Computed values

Task: estimate the GW (G0W0 from PBE) result for InGaP<sub>2</sub> [P3m1].
Answer: calculated minimum direct energy gap 1.268 eV
Measurements on Ga0.5In0.5P (alloy, F-43m) find a band gap of 1.85 eV (direct).